{"compound": "BaCaSb", "space_group": "No. 129", "system": "(001)-oriented surface, 17.6 Å film", "method": "DFT-r2SCAN", "workfunction [eV]": 2.2}
{"compound": "AgInTiS₃", "system": "(010) thin film, about 8 Å thick (on the ordered crystal's own axes)", "method": "DFT-HSE06", "workfunction [eV]": 4.2}
{"compound": "RuAl₃", "space_group": "No. 136", "system": "(100)-oriented surface, 9.7 Å film", "method": "DFT-PBEsol", "workfunction [eV]": 4.2}
{"compound": "rutile chromium dioxide", "space_group": "No. 136", "system": "(100)-oriented surface, 8.8 Å film", "method": "rev-vdW-DF2+U", "workfunction [eV]": 7.0}
{"compound": "Hf2CoSn", "space_group": "P21/m", "system": "(100) surface, 10.9 Å film", "method": "DFT-HSE06", "workfunction [eV]": 4.3}
{"compound": "Ir₃Ni", "space_group": "No. 187", "system": "(112̄0)-oriented surface, 6.7 Å film", "method": "BLYP", "workfunction [eV]": 4.1}
{"compound": "W3MoC4", "space_group": "Imm2", "system": "(100) surface, 7.2 Å film", "method": "MVS", "workfunction [eV]": 4.6}
{"compound": "CaPtAl₄", "space_group": "No. 63", "system": "(110)-oriented surface, 12.1 Å film", "method": "DFT-r2SCAN", "remark": "doubtful: the cells may differ in a second way, such as a distortion that only some of them made, so their differences needn't come from the stated change", "workfunction [eV]": 3.6}